Computed values

ScTiGa6 (P4/mmm)
functional: r2SCAN meta-GGA
interband contribution to ε2 at 0.5 eV: 78
interband contribution to ε2 at 0.75 eV: 44
interband contribution to ε2 at 1 eV: 29
interband contribution to ε2 at 1.25 eV: 20
interband contribution to ε2 at 1.5 eV: 23
interband contribution to ε2 at 2 eV: 32

Rb4Ac3PuS8 (R-3m)
functional: r²SCAN+rVV10
E_above_hull: 10 meV atom⁻¹
cohesive energy: 4.81 eV atom⁻¹
ρ_calc: 5.02 g/cm³
formation energy with SOC: -2.109 eV atom⁻¹

LaIrF6 (Fm-3m)
functional: r2SCAN meta-GGA
heat of formation: -2.9 eV atom⁻¹

PbSn3Cl8 (Pm-3m)
functional: r²SCAN+rVV10
energy spacing of the two uppermost valence bands: 0.00 eV